Q: What does r²SCANh give for KH (Fm-3m)?
A: The E_form is -0.29 eV per atom.
Measurements on it find a formation enthalpy of -14.2 kcal/mol (298 K).